Calculated properties

With ωB97M-V//ωB97X-D3(BJ), we obtain for the gas-phase dissociation WCl5(OSiMe3) → WCl4(OSiMe3) + Cl (remark: not checked against measurements; far from the other functionals) a bond cleavage energy at 0 K of 1.97 eV. Calculations on a Be_Si-Be_Si pair in 4H-SiC (4H polytype, charge -1, spin 1/2, on the hexagonal site of Si and the hexagonal site of Si, about C1 symmetry, nucleus: Be with 3 C at 1.73 to 1.89 Å, part of the defect, 2.17 Å from the atom with the most spin) with DD-PBE0 on HSE06 geometries yield an isotropic ⁹Be HFCC a_iso of 2.79 MHz, a dipolar hyperfine coupling constant T of ⁹Be (A∥ = a_iso + 2T) of -1.62 MHz, a ⁹Be quadrupole coupling constant of 1.31 MHz and a ∫(ρ↑ − ρ↓) dV over the atom's Voronoi cell of 0.065 electrons. Calculations on a C atom (bonded to H and 2 C, and to W of the surface; one of 4 alike) of intact adsorbed MgCp2 on pristine tungsten (110) substrate (coverage 0.88 per nm²) with r2SCAN+rVV10 (remark: partly dissociated, with a bond stretched by over 18%) yield a carbon–hydrogen bond length of 1.09 Å, a d_min(C–C) of 1.44 Å, a maximum C–C bond length of 1.50 Å, a C–W(surf) bond length of 2.26 Å and a perpendicular height above the outermost heavy atom of the adsorbate-free substrate of 2.4 Å. Calculations on N2H4* dissociation to 2 NH2* on Ir(111) pre-covered with 7.8 F atoms/nm² (1.03 nm² cell) with r2SCAN+rVV10//rev-vdW-DF2 (remark: the same calculation in rev-vdW-DF2 missed its lab check on clean surfaces' barriers) yield an intrinsic activation energy of the surface step, from the adsorbed reactant of 0.92 eV, a reverse Ea relative to isolated adsorbed products of 1.02 eV and a change in transition-state energy from the clean surface, with both energies relative to the gas of -1.74 eV. With transition-state theory on HSE06-D3(BJ)//r2SCAN+rVV10 with a ωB97M-V cluster correction, we obtain for the reaction O-WCl4* + Si2H6 → O-WHCl3* + SiH2(SiH3)Cl (ligand swap with a co-reactant; following O-H* + WCl5 → O-WCl4* + HCl; the grafted W is bonded to one O and one OH of the surface) on hydroxylated (101) surface of α-cristobalite SiO2, 4.9 OH nm⁻², all single silanols (1.63 nm² cell) (remark: not checked against measurements; the reference surface relaxed to a lower form) a base-10 logarithm of the rate constant (s⁻¹) at 300 °C, with the adsorbed state as the initial state of 4.4 and a base-10 logarithm of the rate constant (s⁻¹) at 400 °C, with the adsorbed state as the initial state of 5.6. With r2SCAN, we obtain for a free-standing (001) nanofilm (thickness 1.11 nm) of NiSi (nickel silicide) (#62) (16 atomic layers, both faces Si-terminated and cut 0.59 Å above the next Ni layer, with 5.9 O atoms/nm² adsorbed in an ordered layer on the top face) (remark: not checked against measurements) an energy of adsorption per oxygen atom from 1/2 O2, negative when bound, neglecting zero-point vibrations of -3.12 eV. Calculations on an Ag_Al substitutional defect at the Σ5 (310)[001] symmetric tilt GB in CuAl2 (θ) (one solute atom per 0.91 nm²) with r2SCAN (remark: not checked against measurements) yield a Rice-Wang change in work of separation per solute atom, solute at its most stable site on either fracture surface (negative if embrittling) of -0.04 eV, a change in work of separation per unit area (solute at its most stable site on either fracture surface) of -0.01 J m-2 and an energy to transfer the solute from a substitutional site in bulk CuAl2 to its most stable site on either fracture surface of -0.54 eV. Calculations on an O atom (bonded to 3 Ga at 1.87 to 1.96 Å) in a-Ga-Zn-O (cation ratio Ga:Zn = 2:1) (defect-free, quenched sample 4) with r2SCAN (remark: such values missed their lab check; a learned potential made the glass) yield a ¹⁷O NMR quadrupolar coupling parameter C_Q of 5.25 MHz and an electric field gradient asymmetry parameter of 0.14. Calculations on a La_Zr-N_O pair in m-ZrO2 (charge +1, spin 1/2, on the O site with 3 Zr at a mean 2.09 Å, about C1 symmetry, nucleus: Zr with 7 O at 2.04 to 2.31 Å, 3.15 Å from the atom with the most spin) with HSE06 (remark: the isotropic part lacks core polarization) yield a b(⁹¹Zr) (axial hf coupling, A∥ = a + 2b) of -2.76 MHz. With HSE06, we obtain for a regular As-As bond with added 2 F near the interface of Al2O3 on As-terminated GaAs(001) (1.0 Å into the GaAs from interface 1, the upper As-terminated (001) face of GaAs against Al2O3) (remark: one site in one model) a net spin polarization N↑ − N↓ in charge state 0 of 0.00 μB. Calculations on interstitial Ta in ZrSi2 (Cmcm) with RPBE on r2SCAN geometries (remark: not checked against measurements) yield a Ta defect formation energy (reference: elemental bulk Ta) of 2.66 eV. With r2SCAN+rVV10, we obtain for a single Ag adatom at a B step (with a triangular microfacet) of Re(0001) (remark: this method missed its lab check on metal adatoms) an adatom adsorption energy at the lower step edge, referenced to the isolated atom (negative if bound) of -3.360 eV. With HSE06 ΔSCF on r2SCAN geometries, we obtain for a Ga atom (neighbours O at 1.79, 1.83, 1.84 and 1.94 Å; nearest metal In at 3.04 Å) in amorphous In-Ga-Zn-O (In:Ga:Zn = 1:1:4) (defect-free, quenched sample 6) (remark: not checked against measurements; a learned potential made the glass) an EB(Ga 2p) − ⟨EB(Ga 2p, defect-free film)⟩ of 0.19 eV. With rev-vdW-DF2, we obtain for SiH3SiH2SiH2(ads) on Ti5Si3(0001) with Si/Ti termination (remark: this method missed its lab check; the program warned about an electronic state; an adsorbate has partly split; some starts fell apart, so it may be short-lived) an energy of formation from SiH4(g) and H2(g) of -3.10 eV. Calculations on Pt_Mo in a-MoN (mean over sites) with r2SCAN (remark: not checked against measurements; a learned potential made the glass; sites were chosen for an easy hop of the host's atom) yield an energy barrier for hopping into an adjacent Mo vacancy of 0.61 eV. With r2SCAN + harmonic transition-state theory, we obtain for a Si dangling bond (backed by two Si and one Ge, a centre of the Pb family) near the interface of SiO2 on Si0.5Ge0.5(001) strained to Si (0.9 Å into the Si0.5Ge0.5 from interface 1, total charge 0, reaction: Si-Cl + H2O → Si-OH + HCl) (remark: one path at one site in one model; only H's modes are counted, with one too many at the saddle; no tunnelling; not checked against measurements) a KIE (kH/kD) of the forward reaction at 125 °C of 1.4, a KIE (kH/kD) of the forward reaction at 400 °C of 1.2, a hydrogen/deuterium rate ratio of the back reaction at 125 °C of 0.5 and a hydrogen/deuterium rate ratio of the back reaction at 400 °C of 0.7.